DFT results

the gas-phase dissociation AsF4⁺ → AsF3 + F⁺ by ωB97M-V//ωB97X-D3(BJ) (remark: not checked against measurements; unsure, as CCSD(T) disagrees) => dissociation energy at 0 K 9.34 eV
gas-phase dissociation HfEt(NMe2)2⁺ (rearranged) → Hf(NMe2)2⁺ + C2H5 by ωB97M-V//ωB97X-D3(BJ) (remark: not checked against measurements) => dissociation energy at 0 K 3.26 eV
loss of a neutral Br atom from gaseous CoBr⁻ to give Co⁻ by ωB97M-V//ωB97X-D3(BJ) (remark: not checked against measurements; the double hybrid and the other functionals disagree; a ground state's spin is unsure) => dissociation energy at 0 K 3.94 eV
fragmentation pathway [PtBr2(CO)]⁺ → PtBr(CO) + [Br]⁺ (gas phase) by ωB97M-V//ωB97X-D3(BJ) (remark: not checked against measurements; includes a large, rough spin-orbit shift) => dissociation energy at 0 K 4.14 eV
gas-phase dissociation InMe2(NC4H8)⁻ → InMe2⁻ + NC4H8, ligand: pyrrolidino by ωB97M-V//ωB97X-D3(BJ) (remark: not checked against measurements) => dissociation energy at 0 K 1.75 eV
the gas-phase dissociation SiH2Et⁻ → SiHEt + H⁻ by ωB97M-V//ωB97X-D3(BJ) (remark: not checked against measurements) => dissociation energy at 0 K 3.26 eV
gas-phase dissociation MgH2⁺ (in loosely held pieces) → MgH⁺ + H by ωB97M-V//ωB97X-D3(BJ) (remark: not checked against measurements) => dissociation energy at 0 K 2.45 eV
WF5⁺ + F dissociation pathway of isolated WF6⁺ by ωB97M-V//ωB97X-D3(BJ) (remark: not checked against measurements) => dissociation energy at 0 K 0.31 eV
the gas-phase dissociation BMeF2⁺ → BF2 + CH3⁺ by ωB97M-V//ωB97X-D3(BJ) (remark: not checked against measurements; a structure keeps a stray imaginary mode) => dissociation energy at 0 K 2.77 eV
gas-phase dissociation Si(nBu)Cl3⁺ → Si(nBu)Cl2 + Cl⁺ by ωB97M-V//ωB97X-D3(BJ) (remark: not checked against measurements) => dissociation energy at 0 K 7.95 eV
fragmentation pathway [TiFCl3]⁺ → TiCl3 + [F]⁺ (gas phase) by ωB97M-V//ωB97X-D3(BJ) (remark: not checked against measurements) => dissociation energy at 0 K 11.24 eV
the gas-phase dissociation Hdmamp⁺ → (CH3)2NCHC(CH3)2OH + H⁺, parent molecule: 1-dimethylamino-2-methyl-2-propanol by ωB97M-V//ωB97X-D3(BJ) (remark: not checked against measurements) => dissociation energy at 0 K 9.90 eV
gas-phase dissociation Htfac⁺ (rearranged) → tfac + H⁺, parent molecule: trifluoroacetylacetone (enol), tfac: the neutral radical of the trifluoroacetylacetonato ligand by ωB97M-V//ωB97X-D3(BJ) (remark: not checked against measurements) => dissociation energy at 0 K 8.19 eV
gas-phase dissociation InPhCl2⁻ → InPhCl + Cl⁻ by ωB97M-V//ωB97X-D3(BJ) (remark: not checked against measurements) => dissociation energy at 0 K 2.14 eV
gas-phase dissociation SnCpCl3⁻ → SnCl3 + Cp⁻ by ωB97M-V//ωB97X-D3(BJ) (remark: not checked against measurements) => dissociation energy at 0 K 2.43 eV
unimolecular decomposition of the isolated Hf(GeH3)Cl3 cation to HfCl3 + GeH3⁺ by ωB97M-V//ωB97X-D3(BJ) (remark: not checked against measurements) => dissociation energy at 0 K 1.53 eV